DFT results

HSE06-D3(BJ)//r2SCAN+rVV10 run on clean GaP (110), reaction Mg (adatom) + Ga (top layer) → Mg (top layer) + Ga (adatom) (an adatom's exchange into the top layer), 1.25 nm² cell (remark: not checked against measurements) finished: reaction energy = 0.30 eV, reaction energy for forming the product at the most favorable site found = -0.39 eV
optB88-vdW//rev-vdW-DF2 run on dissociation of adsorbed CH3CHCH into adsorbed CH3CCH and an adsorbed H atom on Si-terminated MnP-type RhSi(011) (axes b < a < c) (remark: not checked against measurements) finished: ΔrE for separately adsorbed species = 0.11 eV
r2SCAN+rVV10 run on Ru(0001) (clean surface), reaction Hf(NMe2)4 → C8H23HfN4* + H* (by C-H scission; Hf(NMe2)4 = tetrakis(dimethylamido)hafnium) at a full inhibitor layer of ethanethiol (bound by EtSH → C2H5S* + ½ H2; 6.3 per nm²), less one molecule per cell,, 1.57 nm² cell (remark: not checked against measurements; a product has no bond to the surface, and might desorb) finished: reaction energy from the separated reactants to the adsorbed products = 0.45 eV
rev-vdW-DF2 run on Ta(HBr)(NH)Br2(ads) → Ta(NH)Br2(ads) + HBr(ads) on ε-TaN(10-11) (N termination) (remark: this method puts whole depositions too far uphill) finished: ΔrE for separately adsorbed species = -0.60 eV
rev-vdW-DF2 run on elementary step C2H2_ad → 2 CH_ad on Ir(111) with a B precoverage of 23.3 × 10¹⁴ atoms/cm², 1.03 nm² cell (remark: not checked against measurements; the surface itself rearranges; the layer rearranges into a higher form than its reference, and a lower one may exist; the layer rearranges into a lower form than its reference; the search may have missed a lower arrangement of the layer) finished: ΔrE for separately adsorbed species = -1.11 eV
r2SCAN+rVV10//rev-vdW-DF2 run on reaction Ir(acac)2* + H* → Ir(acac)* + Hacac* on Si-terminated IrSi(011) (axes b < a < c), Hacac: acetylacetone (enol), acac: acetylacetonate (remark: this method puts whole depositions too far uphill) finished: ΔrE for separately adsorbed species = 0.08 eV
rev-vdW-DF2 run on HCHO* → CH2* + O* on the Al-terminated RuAl(100) surface (remark: not checked against measurements) finished: ΔrE for separately adsorbed species = -0.47 eV
rev-vdW-DF2 run on formation of SiH2* and dmap* from SiH2OCH(CH2N(CH3)2)(CH3)* on the Si-terminated (111) facet of NiSi2, dmap: 1-dimethylamino-2-propoxide (remark: not checked against measurements) finished: ΔrE for separately adsorbed species = -0.02 eV
optB88-vdW//r2SCAN+rVV10 run on methylated amorphous SiO2 with 2.8 Si-CH3/nm² and 1.4 OH/nm² (model of SiOCH), reaction O-H* + MoOCl4 → O-MoOCl3* + HCl, 1.45 nm² cell (remark: not checked against measurements; one patch of a glass that a learned potential made; the slab may have a lower form) finished: reaction energy from the separated reactants to the adsorbed products = -0.59 eV, energy of the separated products relative to the separated reactants = -0.36 eV, energy of desorption of the volatile product = 0.22 eV
RPBE//r2SCAN+rVV10 run on clean (111) surface of Pt, reaction MoO2Cl2 → MoOCl2* + O* (dissociative adsorption), 1.07 nm² cell (remark: not checked against measurements; its electronic state is in doubt; other bonds change too) finished: overall reaction energy, from the separated reactants to the product = 1.16 eV
r2SCAN+rVV10//rev-vdW-DF2 run on the reaction H2O* → OH* + H* on Rh(111) (remark: not checked against measurements; the slab's lower magnetic state isn't used) finished: ΔrE for separately adsorbed species = -0.17 eV
ωB97M-V//r2SCAN+rVV10 run on hydroxylated monoclinic ZrO2 (-111) surface with a bridging OH density of 4.5 nm⁻², reaction O-H* + MoO2Cl2 → O-MoO2Cl* + HCl at a full inhibitor layer of acetylacetone (enol) (bound by Hacac + OH* → C5H7O2* + H2O; 3.0 per nm²), less one molecule per cell,, 1.33 nm² cell (remark: not checked against measurements; the reference layer relaxed to a lower form) finished: energy of the separated products relative to the separated reactants = -1.27 eV